Simulation summary

compound	space group	case	functional	photodiode quantum efficiency (QE) at 355 nm [%]	η × f_3dB [GHz]
Ge2 N3 Na1	No. 36	wavelength: 355, thickness: 2000, diameter: 50, bias: 3, gap: HSE06, bands: semilocal	a photodiode's simulation (drift-diffusion, with HSE06's gap and AMSET on r2SCAN's bands)	0.00	0.00